DFT results

Formula	Symmetry	System	Method	Remark	Electron effective mass [electron masses]
Mg2MoO5	Cmcm	at 10 GPa	TASK	-	1.32
Pb3Ge5Se2Te6	Cm	+0.5% uniaxial strain along [100]	PBEsol	doubtful: the gap is so narrow that the bands may be inverted	0.23
C₆H₅I₂N	P2₁2₁2₁, no. 19	(010)-plane biaxial strain: +2%, cell clamped out of plane	r²SCAN+D3(BJ)-ATM	-	1.73
HfSn₅N₈	R-3m, no. 166	-	GLLB-SC	-	0.15
Mg₂Zn₂S₃Se	R3m, no. 160	-	LDA	-	0.18
ScSiSe₃	P-31m, no. 162	-	SCAN+rVV10	doubtful	0.92
B4 MgSe	-	uniaxially strained by -1.5% along [11-20]	PBEsol	-	0.19
C₆H₂B₂Cl₂Se₄	P-1, no. 2	(001)-plane biaxial strain: -3%, cell clamped out of plane	BEEF-vdW	-	1.17
Ba2Mg2Sb3	C2/m	+1% uniaxial strain along [001]	PBEsol	doubtful: the gap is so narrow that the bands may be inverted	0.39
C₄H₁₂I₄N₂	P-1, no. 2	at 3 gigapascals	r²SCAN+D3(BJ)	doubtful	1.15
Ga5Sb2AsS3	Pmm2	-	r²SCAN	-	0.22
La2Sn2O7	Fd-3m	-2% uniaxial strain along [001]	revTPSS	-	0.33